First-principles data

According to PBE0-D3(BJ)/SMD//B3LYP-D4, the aqueous cleavage of the Ge-O bond of GeH(GeH3)2-OH (a cluster model of germanium) by F⁻ (associative pathway, 3 additional explicit waters, etchant concentration 1 mol/L) (remark: this method missed its lab check) has a ΔG(separated reactants → intermediate adduct) at 25 °C of 53.6 kJ mol⁻¹, a Gibbs free energy ΔG at 25 °C of the second transition state, involving cleavage of the Ge–O bond and 2 hydrogen transfers, referenced to infinitely separated reactants of 84.9 kJ mol⁻¹ and a Gibbs free energy of the product complex relative to the separated reactants at 25 °C of 79.0 kJ mol⁻¹.
According to LC-ωPBE-D3(BJ)/SMD//B3LYP-D4, splitting of Si(OSiH3)(OH)2–CH3 (a cluster mimicking low-k organosilica) at the Si–C bond by HF and H3O⁺ acting together in water (associative mechanism, 3 additional explicit waters, preformed etchant complex at 1 mol/L) (remark: this method missed its lab check; the change with temperature is unreliable) has a decadic logarithm of the Eyring–Polanyi rate per bond in s⁻¹ at 80 °C with the pre-formed etchant complex at 1 mol dm⁻³ of -12.6.
At the r²SCAN on HSE06 geometries level, an interstitial cobalt atom in zinc-blende SiGe (an ordered alloy, charge +1, spin 1, about Td symmetry, nucleus: Si with 4 Ge at 2.40 Å, 4.61 Å from the atom with the most spin, mean of 12 alike) shows a spin density integrated over the atom's Voronoi cell of 0.009 electrons.
At the DD-PBE0 on HSE06 geometries level, C on N's site next to Mg on Al's site in wurtzite AlN (P63mc) (charge -1, spin 1/2, about C3v symmetry, nucleus: Al with 4 N at 1.86 to 1.91 Å, 4.92 Å from the atom with the most spin, mean of 3 alike) shows a ²⁷Al nuclear quadrupole coupling constant (NQCC) of -1.97 MHz and a spin density integrated over the atom's Voronoi cell of 0.002 electrons.
According to HSE06 ΔSCF on r²SCAN geometries, an O atom (of a hydroxyl; neighbours Zn at 1.93 Å (which has 4 O), Zn at 2.00 Å (5 O); H at 0.962 Å; 0.96 Å from the defect) at interstitial H (charge -1; as a hydroxyl; nearest metals Zn at 2.4 Å, Zn at 2.5 Å, In at 2.9 Å, Zn at 3.0 Å and In at 3.1 Å) in amorphous indium zinc oxide with an atomic In:Zn ratio of 1:2 (remark: a learned potential made the glass; it may ionize in a larger cell; metals trap two of the electrons, and in HSE06 such forms are almost never as stable as charge +1; includes a lasting rearrangement of the glass; without the cell's charged background, about 0.2 eV higher per unit of positive charge) has an O 1s binding energy relative to the average for oxygen in the defect-free film of 1.37 eV.
At the HSE06 + one-dimensional multiphonon theory level, an aluminum atom occupying a gallium lattice site next to an interstitial hydrogen atom in gallium nitride (total magnetic moment 1 μB for q = 0 and 0 μB for q = -1) (remark: one charge is never the lowest (negative U); the pair isn't bound at some charges; such values missed their lab check badly, and real capture can be far faster) shows a direct multiphonon electron capture cross-section at 300 K, charge state 0 of 4.8e-14 cm², a direct multiphonon electron capture cross-section at 150 K, charge state 0 of 6.9e-14 cm², a direct multiphonon electron capture cross-section at 450 K, charge state 0 of 3.7e-14 cm², an electron capture coefficient C_n at 300 K by direct multiphonon capture, initial charge state 0 of 1.2e-06 cm³/s and a thermal activation energy of σ_n near 300 K, electron capture at q = 0 of -0.01 eV.
According to HSE06 hybrid DFT, a missing Si atom near the SiO2/4H-SiC(11-20) interface (site coordinated to 4 C in the 4H-SiC layer, at a distance of 2.3 Å from interface 1) (remark: one site in one model; this method missed its lab check) has a vertical (-2 → -3) level relative to the valence band maximum of 4H-SiC of 3.50 eV, an E_relax after vertical transition (-2 → -3) of 0.40 eV, a vertical (-3 → -2) level relative to the valence band maximum of 4H-SiC of 2.66 eV, an E_relax after vertical transition (-3 → -2) of 0.44 eV and a total mass-weighted displacement, -2/-3 of 1.0 amu^½ Å.
At the LAK on r²SCAN geometries level, Zn2SnO4 (P4122), with 12.5% of Zn replaced by Al (3.1 × 10^21 cm^-3) (charge-neutral periodic doping, site bonded to 6 oxygen atoms, cell fixed to the undoped r2SCAN lattice, no spin-orbit interaction) (remark: not checked against measurements) shows a CBM energy of the doped crystal relative to the pristine CBM, after alignment at the host cores of -0.173 eV, a Bloch spectral weight of the CB edge of 99 % and a proportion of the CBM wavefunction residing on Al of 2.2 %.
At the harmonic transition-state theory on RPBE//rev-vdW-DF2 level, the surface reaction AlH* ⟶ Al* + H* on the Al/Ru-terminated RuAl(110) slab shows a 300 °C reverse rate constant per site at unit coverages, log10(k/s⁻¹) of 11.5.
According to r2SCAN meta-GGA, O on Se's site next to interstitial H in 2H-WSe2 (P63/mmc) (2H polytype, at the measured lattice, charge 0, C3v symmetry, local vibrational mode: the 3rd highest of 4) (remark: a nearby empty level may soften the modes too much) has a harmonic frequency of 438 1/cm, a harmonic frequency calculated in the 72-atom host supercell with one k-point of 440 1/cm, a harmonic LVM frequency ω after D-for-H substitution at the defect of 426 1/cm and a harmonic wavenumber after ¹⁶O → ¹⁸O isotopic substitution of the defect's oxygen of 416 1/cm.
At the r2SCAN meta-GGA level, a copper atom occupying a magnesium lattice site in magnesium oxide (total magnetic moment 1 μB for q = 0 and 0 μB for q = -1) (remark: from an extrapolated curve; such barriers missed their lab check, and real ones can be far lower) shows a classical hole-capture energy barrier from the crossing of the configuration-coordinate curves, initial charge -1 of 0.71 eV.
According to r2SCAN meta-GGA, interstitial C in monoclinic HfO2 (P21/c) (neutral) (remark: its structure depends on the supercell's size) has an on-site force constant of C along the softest direction of 7.2 eV/Å², an on-site IFC of C (intermediate axis) of 21.8 eV/Å² and a C self-force constant along the stiffest principal axis of 32.8 eV/Å².
According to DFT-LDA, cubic zinc-blende Zn0.67Mg0.33O with In substituted on 12.5% of the cation sites and 6.25% of the cation sites left vacant for charge compensation (fully relaxed, single Zn23Mg16In6O48 SQS) (remark: not checked against measurements) has a unit-cell parameter a of 4.526 Å.
At the RPBE//rev-vdW-DF2 level, CH3CH(CH3)OH on the DMBD-covered Ru(0001) surface (1.3 DMBD nm⁻²) (1.59 nm² cell, dmbd: 2,3-dimethylbutadiene) (remark: the same calculation in rev-vdW-DF2 missed its lab check on clean surfaces) shows an adsorption energy, with more negative values meaning stronger binding of 0.13 eV.
According to LAK ΔSCF on r²SCAN geometries, the metal atom (of those within 4 Å) whose 1s level changes most at an O vacancy (charge +2) in amorphous InGaZnO4 with a low mass density of 5.24 g cm⁻³ (remark: not checked against measurements; a learned potential made the glass; some sites aren't minima in HSE06; some sites include a lasting rearrangement of the glass) has a 1σ of the In 3d CLS (N = 6 sites with In as that atom) of 0.34 eV.
At the LC-ωPBE + transition-state theory with a kT/h prefactor level, a near-interface Ge dangling bond with three Ge back-bonds at GeO2/Ge(110) (0.8 Å into the Ge from interface 2, total charge 0, reaction: Ge• + H2 → Ge-H + H) (remark: one path at one site in one model; the released atom ends up bonded, not free; not checked against measurements) shows a log10(k_f/s⁻¹) with zero-point energy correction at 125 °C of 0.1, a log10(k_f/s⁻¹) with zero-point energy correction at 400 °C of 5.6, a log10 k_−1 (k_−1 in s⁻¹, reverse step, ZPE-corrected) at 125 °C of 3.1 and a log10 k_−1 (k_−1 in s⁻¹, reverse step, ZPE-corrected) at 400 °C of 7.3.